Simulation summary

formula  space group  functional  formation energy [eV/atom]
CsHO5Ta2  I4_1md  r2SCAN  -2.6